formula  symmetry  functional  theoretical E_g [eV]
Lu2TeS2  R-3m  hybrid DFT (HSE06)  2.38